First-principles data

| Crystal | Symmetry | System | Method | (PF/τ)_max (300 K) [×10¹⁰ W/(m K² s)] | (PF/τ)_max (600 K) [×10¹⁰ W/(m K² s)] | (PF/τ)_max (900 K) [×10¹⁰ W/(m K² s)] |
|---|---|---|---|---|---|---|
| O7Sn2Sr3 | Cmcm, orthorhombic | n-type carriers | HSE06 + SOC | 2.7 | 7.5 | 13 |
| C2Sr-II | C2/c, monoclinic | n-type carriers | r2SCAN + SOC | 3.9 | 11 | 20 |